| Formula | System | Functional | Remark | Segregation energy relative to a substitutional site in bulk Cu (negative = favorable segregation) [eV] |
|---|---|---|---|---|
| Mn at the Σ5 (310)[001] symmetric tilt grain boundary in fcc Cu | substituting for Cu 3.3 Å from the boundary plane, one solute atom per 0.81 nm² | r²SCAN | this method missed its lab check | 0.04 |